Simulation summary

Task: estimate the r²SCAN result for orthorhombic Ba3GeO in Imma, #74.
Answer: cell volume per atom 31 Å3/atom

Q: What does PBEsol give for monoclinic ordered Ge0.625Si0.375 in Pm, #6?
A: The cell volume per atom is 22 Å3/atom.

Q: What does r2SCAN+rVV10 give for monoclinic K2GaScO4 in P2/m, #10?
A: The cell volume per atom is 13 Å3/atom.

Q: What does r²SCAN give for tetragonal Cd3WN4 in I-42m, #121?
A: The cell volume per atom is 15 Å3/atom.

Task: estimate the r2SCAN+D4 result for tetragonal ordered Mg0.2Hg0.8S0.2Te0.8 in I-4m2, #119 (+0.75% (001) biaxial strain).
Answer: cell volume per atom 33 Å3/atom

Task: estimate the HSE06 result for Cu2InAlSe4 in I-4.
Answer: cell volume per atom 23 Å3/atom

Task: estimate the r²SCAN result for rhombohedral MgSc2GeO6 in R3, #146.
Answer: cell volume per atom 11 Å3/atom

Q: What does PET-MAD-S 1.6+D3(BJ) (machine-learned potential) give for rhombohedral MgInAlO4 in R3m, #160 (uniaxial [0001] strain of +1%)?
A: The cell volume per atom is 11 Å3/atom.

Task: estimate the vdW-DF3-opt1 result for orthorhombic YNi4Sn in Cmmm, #65.
Answer: cell volume per atom 15 Å3/atom

Task: estimate the vdW-DF3-opt1 result for trigonal ordered In0.5Al1.5NAs in P3m1, #156 (under an applied pressure of 10 GPa).
Answer: cell volume per atom 16 Å3/atom

Task: estimate the mBEEF result for tetragonal LaIrGe3 in I4mm, #107.
Answer: cell volume per atom 19 Å3/atom

Task: estimate the r²SCAN result for Cd3Hg3Se5Te in P3m1.
Answer: cell volume per atom 30 Å3/atom

Task: estimate the PBEsol+D3(BJ) result for orthorhombic Ca2CdCuGa6 in C222, #21.
Answer: cell volume per atom 18 Å3/atom

Q: What does HSE06 give for rhombohedral Ag4SrP2 in R-3m, #166?
A: The cell volume per atom is 20 Å3/atom.

Task: estimate the vdW-DF-cx result for trigonal TiMo2Si2C5 in P3m1, #156.
Answer: cell volume per atom 12 Å3/atom

Task: estimate the HSE06 result for tetragonal Ba2HFCl2 in P-4m2, #115.
Answer: cell volume per atom 23 Å3/atom

Task: estimate the r²SCAN result for cubic Pb2AlTaO6 in Fm-3m, #225 (under an applied pressure of 3 GPa).
Answer: cell volume per atom 12 Å3/atom

Q: What does HSE06+D3(BJ) give for monoclinic ordered In0.5Ga0.5Te0.25Se0.5S0.25 in Cm, #8?
A: The cell volume per atom is 26 Å3/atom.

Task: estimate the vdW-DF3-opt2 result for TiNbGaAl in Pmmm (+2% biaxial strain in the (100) plane).
Answer: cell volume per atom 16 Å3/atom

Task: estimate the r²SCAN result for tetragonal CaRh2TlGe in I4mm, #107 (under an applied pressure of 5 GPa).
Answer: cell volume per atom 19 Å3/atom

Task: estimate the PBEsol result for Al5P4Sb in R3m.
Answer: cell volume per atom 22 Å3/atom

Q: What does MACE-MPA-0 (machine-learned potential) give for cubic EuMgZnAl in F-43m, #216 (under an applied pressure of 1.5 GPa)?
A: The cell volume per atom is 21 Å3/atom.

Task: estimate the SCAN result for tetragonal ordered Si0.5Ge0.1Sn0.4 in I-4m2, #119.
Answer: cell volume per atom 26 Å3/atom

Task: estimate the r2SCAN+D3(BJ) result for orthorhombic Al2NP in Pmc21, #26 (under an applied pressure of 4 GPa).
Answer: cell volume per atom 14 Å3/atom